Calculated properties

r2SCAN+rVV10 with HSE06 band edges run on LaOCl on MoSi2N4 (remark: this method failed a lab check: barrier for holes) finished: hole barrier from the lower sheet into the upper = 2.11 eV
r2SCAN+rVV10 with HSE06 band edges run on 1L-WTeS/1L-TeO2 (remark: this method failed a lab check: barrier for holes) finished: hole barrier from the lower sheet into the upper = -0.605 eV